Calculated properties

## Au2In3 [C2/m]
DFT (PBEsol) results
⟨d⟩ from the Au site to its 6 NNs: 2.802 Å

## SnCdSSe, sheet
DFT (PBEsol) results
computed direct band gap: 0.614 eV